{"compound": "ordered CaZnSi0.5Ge0.5", "space_group": "C2/m, no. 12", "method": "PET-OMat-S (machine-learned potential)", "aggregate shear-wave velocity V_S [km s⁻¹]": 2.937, "Debye temperature Θ_D from the average sound velocity [K]": 347.2}
{"compound": "Hf4ZrTiN4", "space_group": "P2/m", "method": "SevenNet-0 (machine-learned potential)", "aggregate shear-wave velocity V_S [km s⁻¹]": 1.989, "Debye temperature Θ_D from the average sound velocity [K]": 280.6}